First-principles data

ZrTaNbMoS8 [Pmm2, No. 25] was studied in DFT (PBEsol) (remark: doubtful: a missing or small moment may come from starting with too little spin, or none), where its net magnetization equals 0.00 μB/atom.